Computed values

| Formula | System | Functional | Remark | Nuclear quadrupole coupling constant C_Q of ⁶⁷Zn [MHz] | EFG asymmetry parameter η |
|---|---|---|---|---|---|
| amorphous InGaZnO<sub>4</sub> | Zn atom (bonded to 4 O; 3.76 Å from the defect) at an O vacancy holding one H (charge +1; as H on metal; the missing O was bonded to 1 Ga and 3 Zn; nearest metals Zn at 1.8 Å, Zn at 1.9 Å, Zn at 2.6 Å, Ga at 3.0 Å and In at 3.4 Å) | r2SCAN | such values missed their lab check; a learned potential made the glass | 28.7 | 0.56 |